Computed values

When cubic double perovskite ZnUBa2O6 is calculated with hybrid DFT (HSE06), the calculated width of the largest electronic gap close to EF is 3.630 eV and the calculated electronic gap between occupied and empty levels is 3.630 eV. When neutral H_i in GeS2-II (simulation box of 30 atoms) is calculated with GW (G0W0@r2SCAN), the calculated width of the largest electronic gap close to EF is 2.040 eV. Measurements on undoped GeS2 (amorphous) find an optical gap of 3.2 eV (298 K, approximate). We ran hybrid DFT (HSE06) on TlYNa2Br6 (R3) and found that its calculated width of the largest electronic gap close to EF is 4.938 eV and its calculated electronic gap between occupied and empty levels is 4.938 eV. We ran mBEEF on SnAu2Cs2S4 (C2/c) and found that its calculated width of the largest electronic gap close to EF is 2.594 eV and its calculated electronic gap between occupied and empty levels is 2.594 eV. We ran HSE06+D3(BJ) on MoOCl4 (I4) and found that its calculated width of the largest electronic gap close to EF is 2.230 eV and its calculated electronic gap between occupied and empty levels is 2.230 eV. When Ge substituting for Sb (site 5 of 7) in In4Al3Sb7 (Cm) (1 in 21) is calculated with DFT (r2SCAN), the calculated width of the largest electronic gap close to EF is 0.743 eV and the calculated electronic gap between occupied and empty levels is 0.000 eV. We ran HISS on neutral Al_P (site 2 of 4) in AlGa5P6 (Pmm2) (simulation box of 24 atoms) (remark: doubtful: the moment doesn't fit the electron count, so bands are partly filled on this k-mesh) and found that its calculated width of the largest electronic gap close to EF is 0.412 eV, its calculated electronic gap between occupied and empty levels is 0.000 eV, its M_tot per cell is 1.5 Bohr magnetons and its maximum site-projected spin moment is 0.233 Bohr magnetons. We ran DFT (r2SCAN) on Na2TlAs (P21/m) and found that its calculated width of the largest electronic gap close to EF is 0.465 eV and its calculated electronic gap between occupied and empty levels is 0.465 eV.